At the HSE06 level, the point defect Lu_Hf in ferroelectric orthorhombic hafnium dioxide (charge +1, spin 1, about C1 symmetry, nucleus: O with 2 Hf at 2.02 to 2.13 Å and 1 Lu at 2.39 Å, 2.96 Å from the atom with the most spin) (remark: a lower, rearranged state exists; the electron may be partly the host's own) shows an isotropic ¹⁷O hyperfine constant A_iso of -21.1 MHz, a ¹⁷O anisotropic hfi parameter (A∥ − a)/2 of -31.6 MHz, a ¹⁷O quadrupole coupling constant of -6.64 MHz, an electric field gradient asymmetry parameter of 0.42, a Voronoi atomic spin population ρ of 0.397 electrons and a l = 0 projected spin population in the atom's PAW sphere of 0.008 electrons.